Si(100)(2×1) with H–Si–Si–H dimers after replacement of H by Br to a coverage of 0.8 × 10¹⁴ atoms/cm², recoil ejection of Br from the surface, Br knocked outward at 0° to the surface normal, no atom higher, 1 Br-Si bond to the substrate, 1.18 nm² supercell at 0 K | r²SCAN (remark: Bader's method divides the host's own bonds unreliably) | avg. Bader charge (bonded Si neighbors, pre-kick): 0.46 e